Within DFT (r2SCAN), a neutral Al monovacancy (V_Al) in trigonal Zr3RhCu2Al3 [No. 157] (relative to the pure elements, supercell of 27 atoms) is found to have an energy of formation of 3.08 eV.
A neutral Sr vacancy in SrI4 [P-1] (30-atom cell, Sr-rich) was studied in PET-OMat-S (machine-learned potential), where its energy of formation equals 6.21 eV.
Within MACE-MPA-0 (machine-learned potential), a neutral W monovacancy (V_W) in hexagonal WRh5 [No. 189] (36-atom supercell, W-rich conditions) is found to have an energy of formation of 2.97 eV.
Neutral In on the Sb site (In_Sb) (site 1 of 3) in monoclinic In3Al4As4Sb3 [No. 8] (relative to the pure elements, supercell of 42 atoms) was studied in MACE-MPA-0 (machine-learned potential), where its energy of formation equals 1.30 eV.
Within vdW-DF2, the neutral Pd self-interstitial (Pd_i) in monoclinic Ba6PdAg5 [No. 12] (relative to the pure elements, supercell of 36 atoms) (remark: doubtful: it includes the strain energy of another functional's geometry) is found to have an energy of formation of 0.52 eV.
Within hybrid DFT (HSE06), a neutral S monovacancy (V_S) (site 2 of 4) in rhombohedral Mg3Pb4S7 [No. 166] (relative to the pure elements, supercell of 42 atoms) (remark: doubtful: it includes the strain energy of another functional's geometry) is found to have an energy of formation of 1.86 eV.
A neutral Sn vacancy (site 1 of 2) in a sheet of MgSn3O4 (32-atom cell, from the pure elements) was studied in hybrid DFT (HSE06), where its energy of formation equals 2.82 eV.
Neutral interstitial H (H_i) in tetragonal Au4Al [No. 87] (25-atom supercell, Au-rich conditions) was studied in WC (remark: doubtful: it includes the strain energy of another functional's geometry), where its energy of formation equals 0.67 eV.